DFT results

Q: What does PET-OMat-S (machine-learned potential) give for Al4Te5S in Cm?
A: The shear sound speed (polycrystalline) is 1.858 km s⁻¹ and the θD from elastic constants is 189.4 K.

Task: estimate the MACE-MPA-0 (machine-learned potential) result for orthorhombic Ge5 Ni2 Pt6 Si3 Sr4 in Fmm2, #42.
Answer: shear sound speed (polycrystalline) 1.800 km s⁻¹ and θD from elastic constants 225.5 K

Q: What does PBEsol give for monoclinic Cd3 Li1 O4 Rb1 in Cm, #8?
A: The shear sound speed (polycrystalline) is 2.102 km s⁻¹ and the θD from elastic constants is 283.1 K.

Q: What does PET-MAD-S 1.6+D3(BJ) (machine-learned potential) give for triclinic As3 Cd2 Ge1 P1 Si1 in P1, #1?
A: The shear sound speed (polycrystalline) is 2.522 km s⁻¹ and the θD from elastic constants is 292.6 K.

Task: estimate the r2SCAN result for ZrRu2SiGe in I4mm.
Answer: shear sound speed (polycrystalline) 3.066 km s⁻¹ and θD from elastic constants 405.6 K

Q: What does PET-OMat-S+D3(BJ) (machine-learned potential) give for Mg2Hg4S2Te3Se in P1?
A: The shear sound speed (polycrystalline) is 1.436 km s⁻¹ and the θD from elastic constants is 155.3 K.

Task: estimate the PET-OMat-S (machine-learned potential) result for Co7Cu2Ag in Amm2.
Answer: shear sound speed (polycrystalline) 2.489 km s⁻¹ and θD from elastic constants 365.5 K

Task: estimate the PET-OMat-S (machine-learned potential) result for monoclinic Co4 Fe1 Mn1 Ni8 in Cm, #8.
Answer: shear sound speed (polycrystalline) 3.212 km s⁻¹ and θD from elastic constants 479.6 K

Q: What does PBEsol give for orthorhombic Ca1 O3 in Aea2, #41?
A: The shear sound speed (polycrystalline) is 2.955 km s⁻¹ and the θD from elastic constants is 432.4 K.

Q: What does PET-OMat-S (machine-learned potential) give for Ta3NbIr2Al6 in P3m1?
A: The shear sound speed (polycrystalline) is 2.989 km s⁻¹ and the θD from elastic constants is 396.6 K.

Task: estimate the PET-OMAD-S (machine-learned potential) result for monoclinic As3 Hf2 Mg2 Pt4 Sb1 in C2, #5.
Answer: shear sound speed (polycrystalline) 1.849 km s⁻¹ and θD from elastic constants 230.0 K

Task: estimate the SevenNet-l3i5+D3(BJ) (machine-learned potential) result for monoclinic Cd5 S2 Se1 Te2 in Cm, #8.
Answer: shear sound speed (polycrystalline) 1.494 km s⁻¹ and θD from elastic constants 162.8 K